Calculated properties

Q: What does r²SCAN give for SrZn₂Ge₂ (C2/m)?
A: The states at the Fermi level per eV per atom of its element (Sr 4d) is 0.096, the states at the Fermi level per eV per atom of its element (Zn 3d) is 0.004, the states at the Fermi level per eV per atom of its element (Ge 4s) is 0.030 and the states at the Fermi level per eV per atom of its element (Ge 4p) is 0.091.

Task: estimate the r²SCAN result for Sr₂MgIr₂ (C2/c).
Answer: states at the Fermi level per eV per atom of its element (Sr 4d) 0.31 and states at the Fermi level per eV per atom of its element (Ir 5d) 0.72

Q: What does r²SCAN give for Ti₉ZnAl₂ (P4/mmm)?
A: The states at the Fermi level per eV per atom of its element (Ti 3d) is 1.03, the states at the Fermi level per eV per atom of its element (Zn 3d) is 0.015 and the states at the Fermi level per eV per atom of its element (Al 3p) is 0.15.

Q: What does r²SCAN give for Mg₂Ti₄CN (P3̄m1)?
A: The states at the Fermi level per eV per atom of its element (Ti 3d) is 0.90, the states at the Fermi level per eV per atom of its element (C 2p) is 0.065 and the states at the Fermi level per eV per atom of its element (N 2p) is 0.082.